- Ge5Sn in Imm2, No. 44: MACE-MPA-0 (machine-learned potential) volume 25.1 Å³ per atom
- face-centered cubic Nb: DFT (LDA) density of states within about 0.2 eV of the Fermi level 1.490 states/eV per atom, energy relative to the bcc structure 360.2 meV/atom
- manganese ruthenium platinum carbide (Mn6RuPtC2) in P4/mmm, No. 123: DFT-PBE (remark: doubtful: it includes the strain energy of another functional's geometry) formation energy -0.08 eV per atom
- SbAlPAs in Pmm2, No. 25: DFT-PBEsol (remark: doubtful) mean Fermi velocity 8.181 10⁵ m/s